Simulation summary

Within PET-OMat-S (machine-learned potential), rhombohedral Hg1 Mn1 Te2 (11-20) (space group R3m) (4.5-Å-thick slab) (remark: not the ground state) is found to have a γ_surf of 0.2 J m-2.

Within PET-OMat-S (machine-learned potential), the (110) surface of YInN2 (space group P4/mmm) (7.2 Å film) is found to have a γ_surf of 0.8 J m-2.

Within DFT-PBE, scheelite-type ZrSiO4 (001) (7.8-Å-thick slab) (remark: doubtful: it includes the strain energy of another functional's geometry) is found to have a γ_surf of 0.8 J m-2.

orthorhombic Ag2 Cu1 Sn1 (100) (space group Pmn21) (7.1-Å-thick slab) was studied in PET-OMat-S (machine-learned potential), where its γ_surf equals 0.6 J m-2.